Computed values

According to r2SCAN+D3(BJ), GaIn₂AsP₂ (#9) has a calculated lowest direct bandgap of 1.059 eV. At the HSE06@PBE level, a sheet of InGaSSe (remark: doubtful) shows a valence band maximum below the vacuum level of 6.28 eV. According to PBE+D3, a (110) slab of disilicon dinitride oxide (Si₂N₂O) (#36) (9.4 Å thick) has an EA of 3.01 eV. At the PBE+D3(BJ) level, a two-dimensional crystal of BiLiCl₄ (#12) (3L) shows a mean nearest-neighbour (NN) spacing of 2.631 Å, a thickness excluding van der Waals radii of 14.95 Å and a mean layer spacing of 5.913 Å.